Calculations on the neutral Cu(i) defect in beryllium copper chloride BeCu2Cl4 (space group I-42m, No. 121) (35-atom cell) with r²SCAN yield a largest shift of a host atom of 0.755 Å. Calculations on the (10-10) surface of rubidium thallium iodide RbTlI2 (space group R-3m, No. 166) (7.2 Å film) with GGA-PBEsol yield a surface energy of 0.2 J/m². With MACE-MPA-0 (machine-learned potential), we obtain for the Mn-Cr-Ga compound MnCr3Ga2 (space group Amm2, No. 38) a bulk modulus of 128 GPa. Calculations on the (010) surface of lanthanum niobium oxide LaNb2O6 (space group C2/m, No. 12) (8.1 Å film) with r²SCAN yield a computed band gap of 0.9 eV. Calculations on the Pt(Ni) defect (next to 4 Cu and 8 Ni) in Co-Ni-Cu compound Co3Ni4Cu (space group P4mm, No. 99) (25% Pt) with WC yield a density of states within about 0.4 eV of the Fermi level of 1.196 states/eV per atom, a spin polarisation near the Fermi level of -55.67 %, a net spin moment of the cell of 6.885 μB and a largest spin moment on one atom of 1.731 μB. Calculations on GaGeSb (space group R-3m, No. 166) with GGA-PBEsol yield a volume of 27 Å³ per atom. With SevenNet-l3i5 (machine-learned potential), we obtain for the calcium nickel phosphide CaNi2P4 (space group Fddd, No. 70) a bulk modulus of 101 GPa. Calculations on the (110) surface of TiVRuSn (space group F-43m) (8.9 Å film) with vdW-DF-cx yield a work function of 4.0 eV. Calculations on the neutral Va(Ca) defect in calcium rhodium palladium germanide Ca2RhPd3Ge4 (space group P-4m2, No. 115) (40-atom cell) with HISS yield a density of states within about 0.4 eV of the Fermi level of 0.308 states/eV per atom. Calculations on the neutral Va(Ru) defect in strontium ruthenium iron germanide SrRuFeGe2 (space group I-4m2, No. 119) (25-atom cell, from the pure elements) with LDA (remark: doubtful: it includes the strain energy of another functional's geometry) yield a defect formation energy of 1.0 eV. Calculations on the (10-10) surface of Pd2Te3 (space group P-3m1) (14.2 Å film) with r²SCAN yield a work function of 4.9 eV. With GGA-PBEsol, we obtain for Cs2CaI4 (space group I4/mmm) a computed band gap of 3.6 eV. With HSEsol, we obtain for the (11-20) surface of TlO3Cl (space group R3m) (8.9 Å film) a computed band gap of 5.4 eV. Calculations on the (110) surface of Rb2NaNiF6 (space group Fm-3m) (5.9 Å film) with r²SCAN yield an ionization potential of 6.3 eV. Calculations on a slab cut parallel to the (100) plane of Ru-Ni compound Ru4Ni3 (about 8 Å thick ({221} on the underlying cubic axes), with Ir for the outermost Ru) with TM yield a work function of 4.9 eV. Calculations on a sheet of ZnIn2Se4 (space group P3m1) (1 layer) with r²SCAN+rVV10 yield an energy of formation of -0.6 eV per atom. With MS0, we obtain for the (100) surface of UIrSi3 (space group I4mm) (4.1 Å film) a work function of 4.7 eV. Calculations on the neutral Va(Ca) defect (12-fold site) in calcium gold zinc antimonide Ca3Au2Zn2Sb4 (space group P-3m1, No. 164) (44-atom cell, from the pure elements) with r²SCAN-L (remark: doubtful: it includes the strain energy of another functional's geometry) yield a defect formation energy of 2.7 eV. With vdW-DF-cx, we obtain for the neutral O(i) defect in Ru-Ir-Cu-Al compound Ru3IrCu2Al6 (space group P4/mmm, No. 123) (48-atom cell, from the pure elements) (remark: doubtful: it includes the strain energy of another functional's geometry) a defect formation energy of -2.2 eV. With LDA, we obtain for the Ni-Zn-Sn-Pb compound Ni2ZnSnPb3 (space group Cm, No. 8) (remark: doubtful: it includes the strain energy of another functional's geometry) an energy of mixing from Ni2ZnSn4 and Ni2ZnPb4 in the R-3m structure of -1.699 meV/atom. With r²SCAN, we obtain for a neutral Cu-on-Fe antisite in Hf3Fe2Cu (space group P4/mmm) (24-atom cell) (remark: doubtful) a net spin moment of the cell of 1.872 μB. With HSE, we obtain for the (0001) surface of Pd-Au-Sn compound Pd8AuSn6 (space group R-3, No. 148) (10.9 Å film) (remark: doubtful) a density of states within about 0.2 eV of the Fermi level of 0.315 states/eV per atom. Calculations on AgZn2Ga (space group P4/mmm) with LDA yield a computed band gap of 0.0 eV. With r²SCAN+SOC, we obtain for the neutral Va(As) defect in La4GeAsS2 (space group P2/m, No. 10) (32-atom cell) a density of states within about 0.4 eV of the Fermi level of 0.385 states/eV per atom.